Simulation summary

Q: What does transition-state theory on HSE06-D3(BJ)//r2SCAN+rVV10 give for the reaction O-H* + MoCl5 → O-MoCl4* + HCl at a full inhibitor layer of 1-octanethiol (bound by OctSH + OH* → C8H17S* + H2O; 4.5 per nm²) on amorphous Al2O3 with 7.2 OH per nm² (1.11 nm² cell, gas at 10 Pa) (remark: not checked against measurements; a higher saddle may lie on the way; from a constrained structure, not a true saddle; its electronic state is in doubt; one patch of a glass that a learned potential made; the separated products may be too high; the slab has a lower form; with estimated vibrations)?
A: The log10 of the net rate per site in s⁻¹, ignoring competing reactions (250 °C) is -19.8, the log10 of the net rate per site in s⁻¹, ignoring competing reactions (400 °C) is -15.9 and the log10 of the net rate per site in s⁻¹, ignoring competing reactions (550 °C) is -13.4.

Q: What does transition-state theory on optB88-vdW//r2SCAN+rVV10 give for the reaction [C5H7O2]* + HfCp(NMe2)3 → NMe2* + [C5H7O2]Hf(C5H5)(NMe2)2* (HfCp(NMe2)3 = (cyclopentadienyl)tris(dimethylamido)hafnium) at a full inhibitor layer of acetylacetone (enol) (bound by Hacac → C5H7O2* + ½ H2; 2.7 per nm²) on bare Cu(111) (1.48 nm² cell, gas at 10 Pa) (remark: not checked against measurements; a product has no bond to the surface, and might desorb; an unconfirmed saddle; with estimated vibrations)?
A: The log10 of the net rate per site in s⁻¹, ignoring competing reactions (150 °C) is -9.8, the log10 of the net rate per site in s⁻¹, ignoring competing reactions (250 °C) is -8.4 and the log10 of the net rate per site in s⁻¹, ignoring competing reactions (350 °C) is -7.5.

Q: What does transition-state theory on optB88-vdW//r2SCAN+rVV10 give for the reaction O-H* + Si3H8 → O-SiH(SiH3)2* + H2 on model SiOCH: methylated a-SiO2, 2.8 Si-CH3 nm⁻², 1.4 OH nm⁻² (1.45 nm² cell, gas at 10 Pa) (remark: r2SCAN+rVV10 missed its lab check on sticking probabilities; one patch of a glass that a learned potential made; the slab may have a lower form)?
A: The log10 of the net rate per site in s⁻¹, ignoring competing reactions (150 °C) is -11.3, the log10 of the net rate per site in s⁻¹, ignoring competing reactions (250 °C) is -9.2, the log10 of the net rate per site in s⁻¹, ignoring competing reactions (350 °C) is -7.8 and the log10 of the net rate per site in s⁻¹, ignoring competing reactions (450 °C) is -6.8.

Task: estimate the transition-state theory on rev-vdW-DF2//r2SCAN+rVV10 result for the reaction O-H* + MoO2Br2 → O-MoOBr2(OH)* on amorphous MoO3 with an OH density of 4.1 nm⁻², as a model of native Mo oxide (1.46 nm² cell, gas at 10 Pa) (remark: this method missed its lab check on sticking probabilities; an upper limit; from a constrained structure, not a true saddle; one patch of a glass that a learned potential made; the product can fall back, so it assumes a further step that takes 1 s; with estimated vibrations).
Answer: log10 of the net rate per site in s⁻¹, ignoring competing reactions (150 °C) -9.0, log10 of the net rate per site in s⁻¹, ignoring competing reactions (250 °C) -10.0, log10 of the net rate per site in s⁻¹, ignoring competing reactions (350 °C) -10.6 and log10 of the net rate per site in s⁻¹, ignoring competing reactions (450 °C) -11.1

Q: What does transition-state theory on optB88-vdW//r2SCAN+rVV10 give for the reaction N-H* + PH3 → N-PH2* + H2 on a-Si2N2O surface with 1.7 NH2 nm⁻², 3.4 OH nm⁻² and 3.4 NH nm⁻² (1.18 nm² cell, gas at 10 Pa) (remark: r2SCAN+rVV10 missed its lab check on sticking probabilities; its edge-sharing tetrahedra may be unusually reactive; one patch of a glass that a learned potential made; the slab has a lower form)?
A: The log10 of the net rate per site in s⁻¹, ignoring competing reactions (150 °C) is -22.4, the log10 of the net rate per site in s⁻¹, ignoring competing reactions (250 °C) is -18.2, the log10 of the net rate per site in s⁻¹, ignoring competing reactions (350 °C) is -15.2 and the log10 of the net rate per site in s⁻¹, ignoring competing reactions (450 °C) is -13.1.

Q: What does transition-state theory on rev-vdW-DF2//r2SCAN+rVV10 give for the reaction Si(nBu)(OH)3 → C4H11O3Si* + H* (by O-H scission, opening one of the surface's Si-N bonds; Si(nBu)(OH)3 = butyltrihydroxysilane) on amorphous Si3N4 surface with 4.3 NH2 nm⁻² and 4.3 NH nm⁻² (1.16 nm² cell, gas at 10 Pa) (remark: this method missed its lab check on sticking probabilities; crowded by its periodic images; its edge-sharing tetrahedra may be unusually reactive; one patch of a glass that a learned potential made; the product can fall back, so it assumes a further step that takes 1 s; the slab has a lower form)?
A: The log10 of the net rate per site in s⁻¹, ignoring competing reactions (150 °C) is -0.3, the log10 of the net rate per site in s⁻¹, ignoring competing reactions (250 °C) is -1.0, the log10 of the net rate per site in s⁻¹, ignoring competing reactions (350 °C) is -2.6 and the log10 of the net rate per site in s⁻¹, ignoring competing reactions (450 °C) is -4.6.

Task: estimate the transition-state theory on rev-vdW-DF2//r2SCAN+rVV10 result for the reaction HfCp2Me2 → Hf(C5H5)2Me* + Me* (with further changes of bonds; HfCp2Me2 = bis(cyclopentadienyl)dimethylhafnium) on clean (001) surface of C54-TiSi2 (1.57 nm² cell, gas at 10 Pa) (remark: this method missed its lab check on sticking probabilities; a lower path may exist; a lower, reacted state exists; other bonds change too; the product can fall back, so it assumes a further step that takes 1 s; the slab has a lower form; with estimated vibrations).
Answer: log10 of the net rate per site in s⁻¹, ignoring competing reactions (150 °C) -3.0, log10 of the net rate per site in s⁻¹, ignoring competing reactions (250 °C) -4.3, log10 of the net rate per site in s⁻¹, ignoring competing reactions (350 °C) -6.0 and log10 of the net rate per site in s⁻¹, ignoring competing reactions (450 °C) -7.3

Task: estimate the transition-state theory on HSE06-D3(BJ)//r2SCAN+rVV10 result for the reaction O-H* + Ru(tmm)(CO)3 → O-Ru(CO)3(tmm·H)* (Ru(tmm)(CO)3 = tricarbonyl(trimethylenemethane)ruthenium) at a full inhibitor layer of (dimethylamino)trimethylsilane (bound by SiMe3(NMe2) + H* → SiC3H9* + C2H7N; 2.8 per nm²), less one molecule per cell, on Cu2O(100) with 5.6×10¹⁴ cm⁻² bridging OH (copper native oxide model) (1.43 nm² cell, gas at 10 Pa) (remark: not checked against measurements; the product can fall back, so it assumes a further step that takes 1 s; with estimated vibrations).
Answer: log10 of the net rate per site in s⁻¹, ignoring competing reactions (150 °C) -16.0, log10 of the net rate per site in s⁻¹, ignoring competing reactions (250 °C) -15.6 and log10 of the net rate per site in s⁻¹, ignoring competing reactions (350 °C) -15.3

Q: What does transition-state theory on rev-vdW-DF2//r2SCAN+rVV10 give for the reaction MoCl5 → MoCl4* + Cl* at a full inhibitor layer of pyridine (bound by pyridine → C5H4N* + ½ H2; 4.6 per nm²), less one molecule per cell, on bare Mo(110) slab (1.54 nm² cell, gas at 10 Pa) (remark: not checked against measurements; an upper limit; the adsorbed precursor is ionized, so this holds only at about one per cell; with estimated vibrations)?
A: The log10 of the net rate per site in s⁻¹, ignoring competing reactions (250 °C) is 4.1, the log10 of the net rate per site in s⁻¹, ignoring competing reactions (400 °C) is 3.9 and the log10 of the net rate per site in s⁻¹, ignoring competing reactions (550 °C) is 1.1.

Task: estimate the transition-state theory on ωB97M-V//r2SCAN+rVV10 result for the reaction [C4H9S]* + MoO2Cl2 → Cl* + [C4H9S]MoO2Cl at a full inhibitor layer of butanethiol (bound by BuSH + OH* → C4H9S* + H2O; 2.7 per nm²), less one molecule per cell, on amorphous TiO2 with 4.1 OH per nm² (1.46 nm² cell, gas at 10 Pa) (remark: not checked against measurements; no saddle was found; one patch of a glass that a learned potential made; the adsorbed product is only the whole precursor, with a bridging ligand; the products lie above the transition state; with estimated vibrations).
Answer: log10 of the net rate per site in s⁻¹, ignoring competing reactions (250 °C) 4.1, log10 of the net rate per site in s⁻¹, ignoring competing reactions (400 °C) 4.1 and log10 of the net rate per site in s⁻¹, ignoring competing reactions (550 °C) 4.1

Task: estimate the transition-state theory on rev-vdW-DF2//r2SCAN+rVV10 result for the reaction [C2H3O2]* + Mo(cht)(CO)3 → [C2H3O2]Mo(cht)(CO)2* + CO (Mo(cht)(CO)3 = tricarbonyl(cycloheptatriene)molybdenum) at a full inhibitor layer of acetic acid (bound by AcOH → C2H3O2* + ½ H2; 7.4 per nm²), less one molecule per cell, on bare W(110) slab (1.48 nm² cell, gas at 10 Pa) (remark: not checked against measurements; a lower path may exist; from a constrained structure, not a true saddle; with estimated vibrations).
Answer: log10 of the net rate per site in s⁻¹, ignoring competing reactions (150 °C) -26.2, log10 of the net rate per site in s⁻¹, ignoring competing reactions (250 °C) -22.1 and log10 of the net rate per site in s⁻¹, ignoring competing reactions (350 °C) -19.2

Q: What does transition-state theory on r2SCAN+rVV10 give for the reaction BuPO3H2 → O2P(OH)Bu* + H* (by O-H scission; BuPO3H2 = butylphosphonic acid) on amorphous Ta2O5 surface bearing 4.7 OH groups per nm² (1.27 nm² cell, gas at 10 Pa) (remark: this method missed its lab check on sticking probabilities; one patch of a glass that a learned potential made; the product can fall back, so it assumes a further step that takes 1 s; the slab has a lower form; with estimated vibrations)?
A: The log10 of the net rate per site in s⁻¹, ignoring competing reactions (150 °C) is -3.4, the log10 of the net rate per site in s⁻¹, ignoring competing reactions (250 °C) is -2.7, the log10 of the net rate per site in s⁻¹, ignoring competing reactions (350 °C) is -2.2 and the log10 of the net rate per site in s⁻¹, ignoring competing reactions (450 °C) is -3.1.

Q: What does transition-state theory on r2SCAN+rVV10 give for the reaction O-H* + Ru(tmm)(CO)3 → O-Ru(CO)3(tmm·H)* (Ru(tmm)(CO)3 = tricarbonyl(trimethylenemethane)ruthenium) on TiN(111), with a full layer of O in the places of the next N, and H on one O in three (0.93 nm² cell, gas at 10 Pa) (remark: this method missed its lab check on sticking probabilities; a structure isn't fully relaxed; the product can fall back, so it assumes a further step that takes 1 s; the saddle may be that of another motion)?
A: The log10 of the net rate per site in s⁻¹, ignoring competing reactions (150 °C) is -10.9, the log10 of the net rate per site in s⁻¹, ignoring competing reactions (250 °C) is -9.0, the log10 of the net rate per site in s⁻¹, ignoring competing reactions (350 °C) is -9.0 and the log10 of the net rate per site in s⁻¹, ignoring competing reactions (450 °C) is -9.7.

Task: estimate the transition-state theory on optB88-vdW//r2SCAN+rVV10 result for the reaction Ru(tmm)(CO)3 → C7H5O3Ru* + H* (by C-H scission; Ru(tmm)(CO)3 = tricarbonyl(trimethylenemethane)ruthenium) at a full inhibitor layer of hexanethiol (bound by HexSH → C6H13S* + ½ H2; 5.7 per nm²) on bare Ru(0001) (1.57 nm² cell, gas at 10 Pa) (remark: not checked against measurements; from a constrained structure, not a true saddle; the final products' energy is unknown; the inhibitors move aside, over an unknown barrier; with estimated vibrations).
Answer: log10 of the net rate per site in s⁻¹, ignoring competing reactions (150 °C) -51.2, log10 of the net rate per site in s⁻¹, ignoring competing reactions (250 °C) -41.7 and log10 of the net rate per site in s⁻¹, ignoring competing reactions (350 °C) -35.1

Task: estimate the transition-state theory on rev-vdW-DF2//r2SCAN+rVV10 result for the reaction Ge2H6 → GeH2(GeH3)* + H* on dimerized (100) face of Si0.5Ge0.5 (2×1 reconstruction, every dimer atom singly Cl-terminated) (1.22 nm² cell, gas at 10 Pa) (remark: this method missed its lab check on sticking probabilities; a lower, reacted state exists; one random arrangement of the alloy; the product can fall back, so it assumes a further step that takes 1 s; with estimated vibrations).
Answer: log10 of the net rate per site in s⁻¹, ignoring competing reactions (150 °C) -16.1, log10 of the net rate per site in s⁻¹, ignoring competing reactions (250 °C) -15.3, log10 of the net rate per site in s⁻¹, ignoring competing reactions (350 °C) -14.9 and log10 of the net rate per site in s⁻¹, ignoring competing reactions (450 °C) -14.7

Task: estimate the transition-state theory on r2SCAN+rVV10 result for the reaction RuCpEt(CO)2 → Ru(C5H5)Et(CO)* + CO (RuCpEt(CO)2 = dicarbonyl(cyclopentadienyl)(ethyl)ruthenium) on hydroxylated monoclinic ZrO2(-111), with 4.5 bridging OH per nm² (1.33 nm² cell, gas at 10 Pa) (remark: this method missed its lab check on sticking probabilities; with estimated vibrations).
Answer: log10 of the net rate per site in s⁻¹, ignoring competing reactions (150 °C) -13.7, log10 of the net rate per site in s⁻¹, ignoring competing reactions (250 °C) -11.3, log10 of the net rate per site in s⁻¹, ignoring competing reactions (350 °C) -9.7 and log10 of the net rate per site in s⁻¹, ignoring competing reactions (450 °C) -8.5

Task: estimate the transition-state theory on rev-vdW-DF2//r2SCAN+rVV10 result for the reaction [C4H9S]* + HfCl4 → Cl* + [C4H9S]HfCl3 at a full inhibitor layer of butanethiol (bound by BuSH → C4H9S* + ½ H2; 6.1 per nm²), less one molecule per cell, on bare Co(0001) slab (1.47 nm² cell, gas at 10 Pa) (remark: not checked against measurements; from a constrained structure, not a true saddle; the products lie above the transition state; the separated products may be too high; the top may be a constrained point on the way into the layer; with estimated vibrations).
Answer: log10 of the net rate per site in s⁻¹, ignoring competing reactions (150 °C) -10.4, log10 of the net rate per site in s⁻¹, ignoring competing reactions (250 °C) -7.2 and log10 of the net rate per site in s⁻¹, ignoring competing reactions (350 °C) -5.1

Task: estimate the transition-state theory on HSE06-D3(BJ)//r2SCAN+rVV10 result for the reaction O-[C4H13NSi]* + MoO2Cl2 → O-MoOCl2(O[C4H13NSi])* at a full inhibitor layer of bis(dimethylamino)dimethylsilane (bound by SiMe2(NMe2)2 + 2 H* → SiC4H13N* + C2H7N; 2.0 per nm²), less one molecule per cell, on amorphous WO3 with an OH density of 4.1 nm⁻², as a model of native W oxide (1.46 nm² cell, gas at 10 Pa) (remark: not checked against measurements; one patch of a glass that a learned potential made; the product can fall back, so it assumes a further step that takes 1 s; with estimated vibrations).
Answer: log10 of the net rate per site in s⁻¹, ignoring competing reactions (250 °C) -12.3, log10 of the net rate per site in s⁻¹, ignoring competing reactions (400 °C) -12.5 and log10 of the net rate per site in s⁻¹, ignoring competing reactions (550 °C) -12.7

Task: estimate the transition-state theory on HSE06-D3(BJ)//r2SCAN+rVV10 result for the reaction SiH3(NSi2H6) → SiH3* + NSi2H6* (opening one of the surface's Si-Si bonds) on Si(100) (2×1) reconstructed surface with every dimer atom capped by one H (1.18 nm² cell, gas at 10 Pa) (remark: r2SCAN+rVV10 missed its lab check on sticking probabilities; the product can fall back, so it assumes a further step that takes 1 s; with estimated vibrations).
Answer: log10 of the net rate per site in s⁻¹, ignoring competing reactions (150 °C) -15.7, log10 of the net rate per site in s⁻¹, ignoring competing reactions (250 °C) -13.1, log10 of the net rate per site in s⁻¹, ignoring competing reactions (350 °C) -12.1 and log10 of the net rate per site in s⁻¹, ignoring competing reactions (450 °C) -12.4

Task: estimate the transition-state theory on HSE06-D3(BJ)//r2SCAN+rVV10 result for the reaction Ru(tmm)(CO)3 → Ru(tmm)(CO)2* + CO (Ru(tmm)(CO)3 = tricarbonyl(trimethylenemethane)ruthenium) at a full inhibitor layer of (dimethylamino)trimethylsilane (bound by SiMe3(NMe2) + H* → SiC3H9* + C2H7N; 3.4 per nm²) on amorphous InGaZnO4 surface bearing 6.9 OH groups per nm² (1.16 nm² cell, gas at 10 Pa) (remark: not checked against measurements; a structure isn't fully relaxed; from a constrained structure, not a true saddle; one patch of a glass that a learned potential made; the final products' energy is unknown; the slab has a lower form; with estimated vibrations).
Answer: log10 of the net rate per site in s⁻¹, ignoring competing reactions (150 °C) -41.1, log10 of the net rate per site in s⁻¹, ignoring competing reactions (250 °C) -33.4 and log10 of the net rate per site in s⁻¹, ignoring competing reactions (350 °C) -28.1